Formula  System  Method  Remark  Segregation energy from the same sort of site in bulk RuAl (negative if bound) (most stable site) [eV]
Ni substituting for Al at the Σ3 (111)[1-10] symmetric tilt grain boundary in CsCl-type RuAl  1.62 solute atoms per nm²  DFT (r2SCAN)  not checked against measurements  -0.32